First-principles data

Bi4SiSe7 in P-3m1, S_i; the study of a defect (r2SCAN+rVV10, against HSE06's band edges); defect formation energy at mid-gap under the most favorable growth conditions 0.24 eV; energy to form the interstitial from its elemental reservoir at a mid-gap Fermi level -0.80 eV
Sb2Se2S in R-3m, Cd on Sb's site; the study of a defect (r2SCAN+rVV10, against HSE06's band edges); defect formation energy at mid-gap under the most favorable growth conditions -0.27 eV
Bi2GeS4 in R-3m, Mg_i; the study of a defect (r2SCAN+rVV10, against HSE06's band edges); defect formation energy at mid-gap under the most favorable growth conditions 0.33 eV; energy to form the interstitial from its elemental reservoir at a mid-gap Fermi level -2.60 eV
Cd2SnSiAs4 in I-4, Cr on Sn's site; the study of a defect (r2SCAN+rVV10, against HSE06's band edges); defect formation energy at mid-gap under the most favorable growth conditions 1.26 eV
La3Al5O12 in Ia-3d, interstitial Mg; the study of a defect (r2SCAN, against HSE06's band edges, with one trapped carrier's self-interaction removed); defect formation energy at mid-gap under the most favorable growth conditions 0.42 eV; energy to form the interstitial from its elemental reservoir at a mid-gap Fermi level -0.55 eV
Ag3SbS4 in Pmn21, Cu_i; the study of a defect (r2SCAN, against HSE06's band edges); defect formation energy at mid-gap under the most favorable growth conditions 0.72 eV; energy to form the interstitial from its elemental reservoir at a mid-gap Fermi level 0.12 eV
germanium, Ga_Ge; the study of a defect (r2SCAN, against HSE06's band edges); defect formation energy at mid-gap under the most favorable growth conditions -0.20 eV
Ag2Ga2Se3S in C2, As_Se; the study of a defect (r2SCAN, against HSE06's band edges); defect formation energy at mid-gap under the most favorable growth conditions 0.88 eV
LaNb7O12 in P21/c, interstitial Mg; the study of a defect (r2SCAN, against HSE06's band edges); defect formation energy at mid-gap under the most favorable growth conditions 0.81 eV; energy to form the interstitial from its elemental reservoir at a mid-gap Fermi level -1.32 eV
Cu2CdGeTe3Se in Cm, Au on Cu's site; the study of a defect (r2SCAN+rVV10, against HSE06's band edges); defect formation energy at mid-gap under the most favorable growth conditions 0.41 eV
wurtzite CdTe in P63mc, Ge on Te's site; the study of a defect (r2SCAN+rVV10, against HSE06's band edges); defect formation energy at mid-gap under the most favorable growth conditions 2.08 eV
stannite CuZn2InS4, Na_In; the study of a defect (r2SCAN, against HSE06's band edges, with one trapped carrier's self-interaction removed); defect formation energy at mid-gap under the most favorable growth conditions 1.66 eV